DFT results

HSE06 gives interstitial H (charge 0; as H on metal; nearest metals Zn at 1.8 Å, Zn at 2.3 Å, Ga at 2.5 Å, Ga at 2.9 Å and Ga at 3.1 Å) in amorphous Ga-Zn oxide (Ga:Zn = 5:1) (remark: not checked against measurements; a learned potential made the glass) an energy gained per defect on disproportionation into the two neighbouring charge states, positive if this form is never stable, hydride only at -1 of 1.97 eV.
HSE06 predicts that interstitial H (charge 0; as H on metal; nearest metals Zn at 1.7 Å, Zn at 1.8 Å, Zn at 2.5 Å, Zn at 2.8 Å and Zn at 2.8 Å) in a-In-Zn-O (cation ratio In:Zn = 1:3) (remark: not checked against measurements; a learned potential made the glass; the structure isn't a minimum in HSE06) has an energy gained per defect on disproportionation into the two neighbouring charge states, positive if this form is never stable, hydride only at -1 of 2.17 eV.
HSE06 gives interstitial H (charge 0; as H on metal; nearest metals Zn at 1.7 Å, Zn at 1.9 Å, Zn at 2.9 Å, Zn at 3.0 Å and Ga at 3.1 Å) in a-Ga-Zn-O (cation ratio Ga:Zn = 1:2) (remark: not checked against measurements; a learned potential made the glass) an energy gained per defect on disproportionation into the two neighbouring charge states, positive if this form is never stable, hydride only at -1 of 2.26 eV.
HSE06 predicts that an O vacancy (charge +1; the missing O was bonded to 1 In and 2 Ga; nearest metals In at 1.4 Å, Ga at 2.0 Å, Ga at 2.4 Å, In at 3.3 Å and Zn at 3.5 Å) in amorphous InGaZnO_x (In/Ga/Zn molar ratio 2/3/1) (remark: not checked against measurements; a learned potential made the glass) has an energy measured from the midpoint of the two neighbouring charge states' energies (never thermodynamically stable if positive) of 1.73 eV.
HSE06 gives an O vacancy (charge +1; the missing O was bonded to 1 In and 2 Ga; nearest metals Ga at 2.0 Å, In at 2.0 Å, Ga at 2.5 Å, Ga at 3.0 Å and Ga at 3.4 Å) in amorphous In-Ga oxide (In:Ga = 1:2) (remark: not checked against measurements; a learned potential made the glass) an energy measured from the midpoint of the two neighbouring charge states' energies (never thermodynamically stable if positive) of 1.01 eV.
HSE06 predicts that an O vacancy with one H 2.1 Å away (charge 0; as H on metal; the missing O was bonded to 2 In, 1 Ga and 1 Zn; the metals nearest to the vacant site are In at 1.7 Å, In at 1.8 Å, Ga at 2.5 Å, Zn at 2.6 Å and Zn at 3.2 Å) in amorphous In-Ga-Zn oxide (In:Ga:Zn = 2:1:3) (remark: not checked against measurements; a learned potential made the glass) has an energy measured from the midpoint of the two neighbouring charge states' energies (never thermodynamically stable if positive) of 0.93 eV.
HSE06 predicts that an O vacancy holding one H (charge 0; as H on metal; the missing O was bonded to 2 Ga and 1 Zn; nearest metals Ga at 1.7 Å, Ga at 1.9 Å, Zn at 2.0 Å, Zn at 3.1 Å and Ga at 3.3 Å) in a-Ga-Zn-O (cation ratio Ga:Zn = 2:1) (remark: not checked against measurements; a learned potential made the glass; it may ionize in a larger cell) has an energy measured from the midpoint of the two neighbouring charge states' energies (never thermodynamically stable if positive) of 0.31 eV.
HSE06 predicts that an O vacancy (charge +1; the missing O was bonded to 3 Ga; nearest metals Ga at 1.9 Å, Ga at 2.2 Å, Ga at 3.1 Å, Ga at 3.1 Å and Ga at 3.2 Å) in Ga2O3 in the amorphous phase (remark: not checked against measurements; a learned potential made the glass) has an energy measured from the midpoint of the two neighbouring charge states' energies (never thermodynamically stable if positive) of 0.19 eV.
HSE06 predicts that interstitial H (charge 0; as H on metal; nearest metals Zn at 1.7 Å, In at 2.5 Å, Zn at 3.1 Å, In at 3.1 Å and In at 3.3 Å) in amorphous In-Ga-Zn oxide (In:Ga:Zn = 5:1:6) (remark: not checked against measurements; a learned potential made the glass; the structure isn't a minimum in HSE06) has an energy gained per defect on disproportionation into the two neighbouring charge states, positive if this form is never stable, hydride only at -1 of 1.99 eV.
HSE06 gives interstitial H (charge 0; as H on metal; nearest metals Zn at 1.8 Å, Ga at 2.5 Å, Ga at 2.9 Å, Ga at 3.0 Å and Ga at 3.1 Å) in amorphous InGaZnO_x (In/Ga/Zn molar ratio 1/2/1) (remark: not checked against measurements; a learned potential made the glass) an energy gained per defect on disproportionation into the two neighbouring charge states, positive if this form is never stable, hydride only at -1 of 2.22 eV.